At the r2SCAN+rVV10 level, potassium cadmium trichloride in Pnma, no. 62 (temp. 300 K) shows a median group velocity of heat-carrying phonons along the direction of lowest thermal conductivity of 1.3 km/s and a τ_median of heat carriers along the axis of smallest κ of 7.3 ps.